We ran PBEsol on La<sub>4</sub>Os<sub>12</sub>Ir<sub>3</sub>As<sub>49</sub> (space group R-3) and found that its modulus of elasticity in shear is 84 GPa and its E is 210 GPa.
When a tetragonal perovskite SrSnO<sub>3</sub>(100) slab is calculated with r2SCAN, the surface energy is 1.36 J/m2.
When TiTa<sub>2</sub>C<sub>3</sub> (space group P-3m1) is calculated with r2SCAN, the modulus of elasticity in shear is 225 GPa and the E is 544 GPa.
When Ag<sub>2</sub>Al<sub>2</sub>Te<sub>3</sub>S (space group C2) is calculated with r2SCAN+rVV10, the hydrogenic acceptor binding energy is 90.3 meV, the effective acceptor Bohr radius a<sub>A</sub> is 8.3 Å, the ionisation energy of a hydrogen-like donor is 30.4 meV, the a<sub>B</sub>* of a hydrogen-like donor is 25.7 Å and the static dielectric constant for point-charge screening is 9.2.
We ran r2SCAN on Pd<sub>5</sub>ZnI (space group P4/mmm) and found that its E<sub>f</sub> is -0.07 eV per atom.
When an orthorhombic SrCuO<sub>2</sub>(111) slab is calculated with r2SCAN+U+rVV10, the surface energy is 0.99 J/m2.
When CaGeO<sub>3</sub> (space group I4<sub>1</sub>/a) is calculated with HSE06, the computed energy band gap is 4.62 eV.
We ran a hydrogen-like model (on r2SCAN's band mass) on a vacant P site in KMg<sub>4</sub>P<sub>3</sub> (space group R-3m) (remark: a hydrogen-like estimate) and found that its donor level below the CBM (DD-RSH-CAM) is 0.04 eV.
When NbTeSeI2 (space group C2/m) is calculated with r2SCAN+D4, the mean atomic volume is 32.4 Å³/atom.
We ran r2SCAN+rVV10 on TlO(OH) (space group Cmc2<sub>1</sub>) and found that its compression modulus is 71 GPa.
When a WReAl<sub>2</sub>Ge<sub>2</sub>(110) slab (space group P4mm) is calculated with LDA, the surface energy is 2.22 J/m2.
When a TaIrSi(110) slab (space group F-43m) is calculated with r2SCAN, the surface energy is 2.78 J/m2.
We ran r2SCAN+U on a Ca<sub>7</sub>BeMn<sub>8</sub>Te<sub>8</sub>O<sub>48</sub>(001) slab (space group P1) (remark: may be polar) and found that its surface energy is 1.11 J/m2.
When Zr<sub>3</sub>Ge<sub>2</sub>O<sub>10</sub> (space group I4<sub>1</sub>/a) is calculated with HSE06, the computed smallest direct band-gap energy E<sub>g</sub>,dir is 5.65 eV.
We ran r2SCAN on Ca<sub>2</sub>As<sub>2</sub>O<sub>7</sub> (space group P2<sub>1</sub>/c) and found that its density ρ is 3.82 g/cm^3 and its cohesive energy per atom is 4.94 eV per atom.
When a neutral Ba vacancy in Ba3BiO5 (space group C2) is calculated with r2SCAN+rVV10, the vacancy-induced change in total magnetic moment is 0.00 Bohr magnetons.
We ran r2SCAN on a TiWN<sub>3</sub>(001) slab (space group Cmcm) and found that its surface energy is 1.02 J/m2.
We ran PBEsol on the (0001) surface of RuRh4Pd2 (space group R-3m) and found that its surface energy is 1.61 J/m2.
We ran r2SCAN on ZrIr (space group Pmma) and found that its compression modulus is 195 GPa.
We ran r2SCAN on GaGeIr<sub>2</sub>O<sub>8</sub> (space group Immm) and found that its computed energy band gap is 0.00 eV.
When TiRuO<sub>4</sub> (space group Cmmm) is calculated with r2SCAN, the Wulff shape elongation is 1.39, the equilibrium crystal shape (ECS) flatness is 1.27, the area fraction of the dominant facet family in the Wulff shape is 34 %, the Wulff-averaged surface energy is 1.21 J/m2 and the formation energy ΔE<sub>f</sub> for a 5 nm crystallite is -2.088 eV per atom.
We ran r2SCAN on Sc<sub>4</sub>Si<sub>3</sub> (space group I-43d) and found that its mean atomic volume is 19.6 Å³/atom.
When Al24SnGe4TcO48 (space group C2/m) is calculated with r2SCAN, the compression modulus is 189 GPa.
We ran r2SCAN on W2CoSn (space group I4/mmm) and found that its compression modulus is 151 GPa.
We ran r2SCAN on a LaIr<sub>2</sub>Al<sub>9</sub>(11-20) slab (space group P6/mmm) and found that its surface energy is 1.34 J/m2.
We ran HSE06, of the electrons alone, at long wavelengths on Ca<sub>2</sub>ErTaO<sub>6</sub> (space group Pc) and found that its refractive index is 1.931 and its birefringence magnitude is 0.046.
We ran HSEsol on Li3I2Br (space group Cmc21) and found that its net magnetization is 0.00 Bohr magnetons per atom.
When InTaO<sub>4</sub> (space group Cmmm) is calculated with LDA, the compression modulus is 206 GPa. Measurements on InTaO4 (wolframite, P2/c) find a bulk modulus of 179 GPa.
When Cd<sub>6</sub>Zn(SH)S<sub>6</sub>Cl (space group Pm) is calculated with HSE06, the computed energy band gap is 2.31 eV.
We ran r2SCAN+rVV10 on ScTe (space group P4/nmm) and found that its modulus of elasticity in shear is 34 GPa and its E is 87 GPa.
When CsNO<sub>3</sub>-I (space group Pa-3) is calculated with PBEsol, the compression modulus is 17 GPa. As measured, CsNO3 (P31) has a bulk modulus of 19.2 GPa.
When Sr<sub>10</sub>V<sub>6</sub>O<sub>25</sub> (space group P-6) is calculated with HSE06, the computed energy band gap is 3.55 eV.